Simulation summary

| Crystal | Symmetry | Case | Functional | Remark | Result |
|---|---|---|---|---|---|
| SrCO3 | Ama2 | - | LDA | - | calculated min. direct gap 4.737 eV |
| cubic MnCu2Ga | Fm-3m | - | PBEsol | - | cell volume per atom 12.5 Å³/atom |
| IrRh | Pmmn | (110) surface, 11.0 Å film | LDA | - | electronic density of states near the Fermi level (within about 0.2 eV) 1.217 states/eV per atom |
| trigonal In2GaPAs2 | P3m1 | v_Ga[0] (next to 3 As and 1 P), 48-atom cell | r2SCAN | doubtful: the moment doesn't fit the electron count, so bands are partly filled on this k-mesh | net μ_spin per cell 1.666 μB; largest single-site spin moment (m_max) 0.223 μB |
| (11-20)-oriented trigonal V4Cr2Mn3 surface | P-3m1 | 8.0 Å film | HSE06 | doubtful: it includes the strain energy of another functional's geometry | specific surface energy 3.59 J m⁻² |
| monoclinic Ca3MgB16 | Pm | - | vdW-DF2 | doubtful: the gap is so narrow that the bands may be crossed or inverted | calculated band gap Eg 0.09 eV |
| monoclinic InAl2BP4 | Pm | Si_P (site 4 of 4), 1 in 16 | SevenNet-0 (machine-learned potential) | - | energy of substitution 0.80 eV |
| (110)-oriented tetragonal Fe2HfF8 surface | I-42m | 10.4 Å film | HSE06 | - | magnetic moment 0.73 μB per atom |
| triclinic Ge6SSe2Te3 | P1 | v_Te[0] (site 1 of 3), 24-atom cell, from the pure elements | PBEsol | - | energy of formation 2.28 eV |
| rhombohedral Nb2WMo4 | R3m | - | AM05 | - | electronic density of states near the Fermi level (within about 0.4 eV) 0.514 states/eV per atom |
| (110)-oriented tetragonal Ti4Ga5Sn surface | P4/m | 13.4 Å film | PBEsol | - | electronic density of states near the Fermi level (within about 0.2 eV) 0.799 states/eV per atom |
| Y2ZnGe | C2/m | - | HSE06 | - | calculated band gap Eg 0.00 eV |
| Nb3In | P4/mmm | - | r²SCAN+SOC | - | electronic density of states near the Fermi level (within about 0.2 eV) 0.599 states/eV per atom |
| rhombohedral LaScB2O6 | R-3 | Hf_Sc, 1 in 4 | HSE06 | doubtful: the moment doesn't fit the electron count, so bands are partly filled on this k-mesh | calculated largest Eg near the Fermi energy 6.276 eV; calculated highest occupied to lowest unoccupied eigenvalue gap 0.000 eV; net μ_spin per cell 0.501 μB; largest single-site spin moment (m_max) 0.146 μB |
| tetragonal RhNi2Zn3 | P4/mmm | Au_Ni, 1 in 8 | PBEsol | - | electronic density of states near the Fermi level (within about 0.4 eV) 0.392 states/eV per atom |
| orthorhombic NbWSSe3 | Pmn2_1 | P_S, 1 in 4 | HSE06+D3(BJ) | - | electronic density of states near the Fermi level (within about 0.4 eV) 0.290 states/eV per atom |